compound  space group  functional  cell volume per atom [Å³ per atom]
SrPdF₅ (strontium palladium fluoride)  C2/c, No. 15  r2SCAN  16.9